CsYS4 (cesium yttrium sulfide) [P4/nbm] / r2SCAN+rVV10 / energy of formation -1.47 eV per atom
CaZnO2 [Pnma] / r²SCAN / energy of formation -2.40 eV per atom
Pr17Dy6YO36 [P1] / r²SCAN / energy of formation -3.68 eV per atom
BiInS2 (bismuth indium sulfide) [P-1] / r²SCAN / energy of formation -0.45 eV per atom